Cs2LiLuCl6 (Fm-3m): calculated and measured properties

Lattice constant a
- calculated, DFT-r2SCAN: 10.4 Å
- calculated, DFT-HSE06: 10.49 Å
- calculated, DFT-PBE: 10.55 Å
- lab: 10.409 Å (elpasolite)